Simulation summary

Crystal  Space group  Case  Theory  Remark  Result
YbAuSb  P63mc  (10-10) surface, 12.1 Å film  r2SCAN  -  surface energy 0.93 J/m²
NaO$_{2}$Cl (110) surface  C2/c, No. 15  12.9 Å thick film  HSE06  -  electron affinity 1.34 eV
Zr$_{4}$CO  P2/m, No. 10  neutral Zr vacancy (next to 1 C and 2 O), 24-atom simulation cell  r2SCAN  -  density of states within about 0.4 eV of the Fermi level 0.686 states/eV per atom
In3Ga3P2As4  P1  -  HSE06  -  calculated widest gap near the Fermi level 0.682 eV; calculated gap between filled and empty levels 0.682 eV
Ag$_{4}$Cu (0001) surface  R-3m, No. 166  11.4 Å thick film  MACE-MPA-0 (machine-learned potential)  -  surface energy 0.69 J/m²
ordered ZnS$_{0.4}$Se$_{0.2}$Te$_{0.4}$ (010) surface  Cm, No. 8  4.0 Å thick film  PBEsol  -  calculated band gap 2.62 eV
In$_{2}$AlF$_{6}$  C2/m, No. 12  -  PBEsol  -  volume 13.9 Å³ per atom
NaCl-type SnSe  -  Hf-on-Sn substitution, 3.7% Hf doping  r2SCAN  doubtful  net spin moment of the cell 0.041 μB
AgCuAsO$_{4}$  I-4, No. 82  Pb-on-Ag substitution, substitution level 1/4  r2SCAN  -  lattice constant a 5.714 Å; lattice constant c 6.072 Å; mean distance from the doped site to its 4 nearest neighbours 2.475 Å; change in volume per atom 4.742 %
Cu$_{2}$HgSnS$_{4}$  I-42m, No. 121  -  PBEsol  -  formation energy -0.35 eV per atom
CBiO$_{3}$  R-3m, No. 166  nanosheet, 1L  LDA  -  cleavage energy 0.34 J/m²
Mn$_{4}$Pt$_{2}$CuAg  C222, No. 21  -  HISS  not the ground state  calculated band gap 0.00 eV
RuIr$_{3}$ (110) surface  P4/mmm, No. 123  7.6 Å thick film  HSE06  doubtful: it includes the strain energy of another functional's geometry  surface energy 3.51 J/m²
Mg$_{3}$Zn$_{5}$S$_{3}$O$_{2}$SeTe$_{2}$  Pmm2, No. 25  -  MACE-MPA-0 (machine-learned potential)  -  volume 21.0 Å³ per atom
ZrSn$_{3}$S$_{4}$Se$_{4}$  Cm, No. 8  Al-on-Sn substitution (next to 2 S and 4 Se), substitution level 1/6  r2SCAN  -  substitution energy -0.62 eV
LaRuCoB2  I-4m2  (100) surface, 9.4 Å film  HISS+SOC  -  calculated band gap 0.00 eV
ordered Ta$_{0.0625}$Nb$_{0.9375}$  Cmmm, No. 65  neutral Nb vacancy (site 3 of 7), 32-atom simulation cell  PBEsol  -  density of states within about 0.4 eV of the Fermi level 1.344 states/eV per atom
ZrTiMoPd (110) surface  F-43m, No. 216  9.1 Å thick film  HSE06  doubtful: it includes the strain energy of another functional's geometry  surface energy 2.15 J/m²
TiNbMoCo (010) surface  Imm2, No. 44  8.5 Å thick film  HSE06  -  work function 4.22 eV
CaRhCoP2  I-4m2  (100) surface, 7.8 Å film  r2SCAN  doubtful: it includes the strain energy of another functional's geometry  surface energy 1.28 J/m²
FePtCu$_{2}$  I-4m2, No. 119  neutral Fe antisite on the Cu site (site 1 of 2), 32-atom simulation cell  r2SCAN+rVV10  -  density of states within about 0.4 eV of the Fermi level 0.564 states/eV per atom; spin polarisation near the Fermi level -55.85 %; net spin moment of the cell 32.05 μB; largest spin moment on one atom 3.348 μB
RuCoNi  I4mm, No. 107  -  MACE-MPA-0 (machine-learned potential)  -  bulk modulus 227 GPa
RhTeBr  P3m1, No. 156  Mn-on-Rh substitution, substitution level 1/9  PBEsol+SOC  -  net spin moment of the cell 3.993 μB; largest spin moment on one atom 3.848 μB; largest orbital moment on one atom, in size 0.025 μB
UWB4  Cmmm  neutral B vacancy (site 1 of 3), 24-atom cell  PBEsol  doubtful  net spin moment of the cell 2.119 μB
Y$_{3}$Sc$_{2}$InN$_{6}$  Cm, No. 8  La-on-Y substitution (site 2 of 3), substitution level 1/6  DD-r2SCANH  -  calculated widest gap near the Fermi level 1.740 eV; calculated gap between filled and empty levels 1.740 eV
Au$_{3}$In$_{4}$  I-43d, No. 220  neutral In vacancy, 28-atom simulation cell  PBEsol  doubtful  density of states within about 0.4 eV of the Fermi level 0.317 states/eV per atom
Ta$_{5}$W  Cmmm, No. 65  neutral W vacancy, 24-atom simulation cell, Ta-rich chemical potentials  PBEsol  -  formation energy 3.24 eV
Fe2CoNi3  P-3m1  (10-10) surface, 4.3 Å film  r2SCAN+SOC  -  density of states within about 0.2 eV of the Fermi level 1.056 states/eV per atom; largest spin moment on one atom 3.059 μB; largest orbital moment on one atom, in size 0.083 μB
SrMg$_{2}$Rh (001) surface  Cmcm, No. 63  8.0 Å thick film  r2SCAN  -  mean distance to the nearest neighbour 2.773 Å; distance between the film's outermost nuclei 6.870 Å; shortest distance between two atoms 2.661 Å
Y8Ti  I4/mmm  (101) surface, 8.8 Å film  PBEsol  -  density of states within about 0.2 eV of the Fermi level 1.733 states/eV per atom
KMnCl$_{3}$  P4/mbm, No. 127  -  PBEsol  not the ground state  net magnetic moment 1.00 μB per atom
Ge$_{2}$Si$_{2}$C (100) surface  Imm2, No. 44  7.1 Å thick film  r2SCAN  -  surface energy 1.29 J/m²